Calculated properties

Calculations on GaAlP2 in R3m with DFT-HSE06 yield a lowest zone-centre optic mode frequency (negative when imaginary) of 74.19 cm⁻¹. Calculations on tetragonal AuCu2In in No. 119 with PET-OMat-S (machine-learned potential) yield a lowest zone-centre optic mode frequency (negative when imaginary) of 90.83 cm⁻¹. With DFT-HSE06, we obtain for hexagonal Zr4InSnN2 in No. 187 a lowest zone-centre optic mode frequency (negative when imaginary) of 66.08 cm⁻¹. Calculations on tetragonal Ga2Al3P5 in No. 119 (on the lattice of Ga2Al3As5) with DFT-r2SCAN yield a lowest zone-centre optic mode frequency (negative when imaginary) of 81.92 cm⁻¹.